{"formula": "C18H14O2", "sg": "P-1, no. 2", "xc": "r2SCAN+rVV10", "mean C Bader volume [Å³]": 10.2, "mean H Bader volume [Å³]": 6.1, "mean O Bader volume [Å³]": 16.7}
{"formula": "Ba5Ga2Bi5", "sg": "C2/m, no. 12", "xc": "r2SCAN+rVV10", "mean Ba Bader volume [Å³]": 30.3, "mean Ga Bader volume [Å³]": 25.8, "mean Bi Bader volume [Å³]": 48.2}
{"formula": "ThMgIr2H6", "sg": "R-3m, no. 166", "xc": "DFT (r2SCAN)", "mean Th Bader volume [Å³]": 19.2, "mean Mg Bader volume [Å³]": 4.9, "mean Ir Bader volume [Å³]": 20.8, "mean H Bader volume [Å³]": 5.0}
{"formula": "Sc5ZrPt4", "sg": "P4/mmm", "xc": "DFT (r2SCAN)", "mean Sc Bader volume [Å³]": 10.9, "mean Zr Bader volume [Å³]": 30.2, "mean Pt Bader volume [Å³]": 26.1}
{"formula": "Ba2FeTeO6", "sg": "C2/m", "xc": "r2SCAN+U", "mean Ba Bader volume [Å³]": 22.7, "mean Fe Bader volume [Å³]": 9.3, "mean Te Bader volume [Å³]": 8.3, "mean O Bader volume [Å³]": 13.4}
{"formula": "Pd8As2Te", "sg": "C2/m", "xc": "DFT (r2SCAN)", "mean Pd Bader volume [Å³]": 16.1, "mean As Bader volume [Å³]": 13.9, "mean Te Bader volume [Å³]": 20.4}
{"formula": "C18H12Cl4", "sg": "P21/c, no. 14", "xc": "r2SCAN+rVV10", "mean C Bader volume [Å³]": 10.5, "mean H Bader volume [Å³]": 6.4, "mean Cl Bader volume [Å³]": 29.0}
{"formula": "Ba3Mg7Au4", "sg": "C2/m, no. 12", "xc": "DFT (r2SCAN)", "mean Ba Bader volume [Å³]": 28.4, "mean Mg Bader volume [Å³]": 13.1, "mean Au Bader volume [Å³]": 47.7}
{"formula": "Ta4CTe5", "sg": "C2/m, no. 12", "xc": "DFT (r2SCAN)", "mean Ta Bader volume [Å³]": 14.7, "mean C Bader volume [Å³]": 12.2, "mean Te Bader volume [Å³]": 32.7}
{"formula": "Zr2ZnGa9", "sg": "P4/mmm, no. 123", "xc": "DFT (r2SCAN)", "mean Zr Bader volume [Å³]": 15.0, "mean Zn Bader volume [Å³]": 14.8, "mean Ga Bader volume [Å³]": 17.8}
{"formula": "Zr2Cu3Zn", "sg": "P63/mmc, no. 194", "xc": "DFT (r2SCAN)", "mean Zr Bader volume [Å³]": 15.9, "mean Cu Bader volume [Å³]": 15.1, "mean Zn Bader volume [Å³]": 15.2}
{"formula": "Cs2La4Cu4S9", "sg": "C2/m", "xc": "r2SCAN+rVV10", "mean Cs Bader volume [Å³]": 35.0, "mean La Bader volume [Å³]": 20.8, "mean Cu Bader volume [Å³]": 15.0, "mean S Bader volume [Å³]": 29.0}